First-principles data

PBEsol ΔSCF on r2SCAN+rVV10 geometries run on (0001)-oriented wurtzite-phase ZnO, surface-hydroxylated to 5.6 bridging OH groups/nm², surface Zn atom (bonded to 5 O; 1.2 Å below the adsorbate-free surface's top heavy atom; one of 2 alike) beside reacted EtSH (split into C2H5S (on Zn) and H (on O)), surface concentration Γ = 0.92 nm⁻² (remark: its lab check passed, but had no case like this; the slab has an unscreened polarization field; the slab's own field lowers the top's lines by roughly 0.2 eV against the substrate's; other products may be lower) finished: ΔBE(Zn 2p3/2) vs. the substrate peak = 0.12 eV
r2SCAN ΔSCF on r2SCAN+rVV10 geometries run on bare a-InGaZnO4, surface Zn atom (bonded to 3 O, and to Cl of the adsorbate; 1.7 Å below the adsorbate-free surface's top heavy atom) beside intact adsorbed ZrCl4, surface concentration Γ = 0.86 nm⁻² (remark: its lab check passed, but had no case like this; one small patch, and a learned potential made the glass) finished: ΔBE(Zn 2p3/2) vs. the substrate peak = 0.57 eV, initial-state contribution to the substrate-referenced zinc 2p3/2 binding-energy shift = 0.60 eV, core-hole screening contribution to the Zn 2p3/2 BE shift relative to the substrate signal = -0.03 eV